DFT results

Compound & Symmetry & Case & Functional & Remark & Result \\
\hline
ordered Cd$_{0.8}$Hg$_{0.2}$S & R3m, rhombohedral & - & PET-OMat-S+D3(BJ) (machine-learned potential) & - & C$_{44}$ 14.17 GPa \\
ZrCuSiAs & P4/nmm, tetragonal & (100) slab, 5.5-Å-thick slab & DFT-PBEsol & - & surface energy per unit area 1.92 J m-2 \\
phenacite-type Ge$_3$N$_4$ & - & (0001) slab, 7.7-Å-thick slab & DFT (LDA) & doubtful: it includes the strain energy of another functional's geometry & surface energy per unit area 2.32 J m-2 \\
Ga$_5$BAs$_6$ & P3m1, trigonal & neutral lithium at an interstitial site, 48-atom supercell, referenced to the pure elements & PBE+D3(BJ) & doubtful: it includes the strain energy of another functional's geometry & defect formation energy -0.41 eV \\
K$_2$HCl & R$\bar{3}$m, rhombohedral & (11$\bar{2}$0) slab, 4.3-Å-thick slab & DFT-r2SCAN & - & E$_{vac}$ − E$_{VBM}$ 4.26 eV \\
fcc La & Fm-3m & (001) surface, 7.7 Å film & DFT-r2SCAN & - & electronic DOS in a window of about ±0.2 eV centered on the Fermi energy 1.325 states/eV per atom \\
HfZrO4 & P21/m & - & WC & - & computed bandgap 4.23 eV \\
Hf$_3$As$_2$S$_3$ & P$\bar{6}$2m, hexagonal & arsenic-site germanium, 1-in-6 replacement & DFT-PBEsol & - & electronic DOS in a window of about ±0.4 eV centered on the Fermi energy 0.239 states/eV per atom \\
In2AsP & P3m1 & (11-20) surface, 8.4 Å film & PBE0@PBE & - & computed lowest direct bandgap 2.488 eV \\
CdHgZn3S5 & R3m & - & DFT-PBEsol & - & harmonic mean of the directional hole effective masses 0.385 mₑ; arithmetic mean of the Voigt and Reuss shear moduli 24.61 GPa; E$_{VRH}$ 65.99 GPa; C$_{11}$ 99.45 GPa; C$_{12}$ 51.88 GPa \\
SrPd$_2$As$_2$ & P4/nmm, tetragonal & - & DFT-PBE & - & cell length a 4.484 Å; unit-cell edge length c 10.16 Å \\
Ir$_2$Co$_3$ & Immm, orthorhombic & (001) slab, 12.9-Å-thick slab & DFT-PBE & - & surface energy per unit area 2.70 J m-2 \\